DFT results

- Au3 La7 (P63mc): r2SCAN meta-GGA theoretical energy band gap 0.00 eV
- C1 Ge7 In7 O28 Sc1 (P1): r2SCAN meta-GGA theoretical energy band gap 2.60 eV
- kesterite-type copper zinc silicon selenide: r2SCAN meta-GGA magnetization M 0.00 μB per atom
- Co1 F12 Li1 Mg4 (P21/m): r2SCAN meta-GGA atomic volume 10.5 Å3/atom
- Br8 Hf1 Zr1 (P2), Se at the Br position (Se_Br): the study of a defect (r2SCAN+rVV10, against HSE06's band edges) ΔEf of the defect at midgap under optimal growth conditions for its formation 1.10 eV
- Ir2 Mo1 (Pnma): r2SCAN meta-GGA transport spin polarization (negative if minority spins dominate) 0.00 %, smallest principal value of the plasma frequency tensor 3.31 eV, largest principal value of the plasma frequency tensor 4.44 eV, ρλ figure of merit 18.0 10⁻¹⁶ Ω m², resistivity–mean free path product along the most favorable axis 13.4 10⁻¹⁶ Ω m², resistivity scaling figure of merit ρ0 × λ (worst axis) 23.2 10⁻¹⁶ Ω m²
- Si5 Y8 (I4/mcm): r2SCAN meta-GGA atomic volume 24.2 Å3/atom
- Os2 Si2 Zr1 (Pbcm): r2SCAN meta-GGA theoretical energy band gap 0.00 eV
- Be1 Li2 O2 (I-42d), metal: Li: r2SCAN meta-GGA reduction limit V_red (vs. Li) 0.00 V, Li capacity of the first reduction step 0 mAh/g, oxidative stability limit versus lithium 2.94 V, theoretical Li capacity of the first oxidation plateau 488 mAh/g
- La3 Mn1 Si5 (Imma): r2SCAN meta-GGA theoretical density 5.14 g/cm3, E_compound − E_competing phases 29 meV atom⁻¹, E_coh 4.96 eV atom⁻¹, total density of states (TDOS) at EF 0.47 per eV per atom
- S1 Ta2 (P4/nmm): r2SCAN+D4 formation energy from the elements -0.69 eV atom⁻¹
- O15 Rb2 Ti4 Y4 (P42/mcm): a learned potential, on a structure that the potential relaxed and DFT didn't equilibrium volume V0 from ML force field relaxation only (no DFT relaxation) 14.77 Å3/atom, E_f (MLIP energy and geometry, not DFT-relaxed) -3.406 eV atom⁻¹, ML-potential decomposition energy (negative if stable, structure relaxed by the potential and not by DFT) 59 meV atom⁻¹
- Rb4NaVWO4F8 (Pmm2), (101) surface: r2SCAN+rVV10 (remark: perhaps lowered by a distortion) E_surf 0.42 J/m^2
- wurtzite silver iodide, (10-11) slab: r2SCAN meta-GGA E_surf 0.13 J/m^2
- Cu1 Ge1 O4 Zn1 (C2221): HSE06 hybrid DFT theoretical energy band gap 3.22 eV
- As1 Na1 Te1 (R-3): HSE06 hybrid DFT theoretical minimum direct energy gap 1.67 eV, bandgap calculated with spin–orbit coupling (SOC) 1.58 eV